| compound | space group | system | method | free-carrier plasma energy [eV] |
|---|---|---|---|---|
| MoKO₃ | Pm3̄m | wavelength: 1064, thickness: 10 | r²SCAN, from the optical spectrum | 5.08 |